Simulation summary

| compound | symmetry | system | method | remark | result | observed |
|---|---|---|---|---|---|---|
| Mg3ZnSTe3 | Pmm2 | - | DFT-r2SCAN | - | volume 29.4 Å³ per atom | - |
| Zn2CdHgS3Se | Pm | -2.4% equibiaxial strain in (001) | DFT-r2SCAN | - | calculated smallest direct gap 0.955 eV | - |
| NaGaSnS4 | I-4 | - | DFT-HSE06 | - | calculated smallest direct gap 3.480 eV; hole mass (harmonic mean over directions) 0.938 m_e | - |
| Li2ZnSnSeTe3 | Cm | - | DFT-PBEsol | - | lowest optical phonon at the zone centre (negative if imaginary) 45.32 cm⁻¹ | - |
| Ta2WGe2Si4 | C222 | - | DFT-r2SCAN | - | resistivity at 300 K 28.5 μΩ cm | - |
| AlFBrI | R3m | keeping the ScFBrI lattice | HSE06+D3 | - | calculated smallest direct gap 2.197 eV | - |
| LaYO3 | P21/m | - | DFT-r2SCAN | without LO-TO splitting | top optical phonon 600 cm⁻¹ | - |
| TaSiP2 | Amm2 | - | DFT-HSE06 | - | lowest optical phonon at the zone centre (negative if imaginary) 137.4 cm⁻¹ | - |
| MgGeO3 | R32 | - | DFT-PBEsol | - | long-wavelength refractive index (mean over directions) 1.967; birefringence (extraordinary less ordinary index) 0.035 | MgGeO3 (phase not stated): refractive index = 1.741 (at 589 nm, least principal value) |
| MgGa3 | Pm-3m | - | DFT-PBEsol | doubtful | mean Fermi velocity 12.21 10⁵ m/s | - |
| ZrHfZn | I4mm | - | DFT-PBEsol | - | energy of formation -0.17 eV per atom | - |
| ScIn2AlN4 | R-3m | - | PET-OMat-S (machine-learned potential) | - | energy of formation -0.57 eV per atom | - |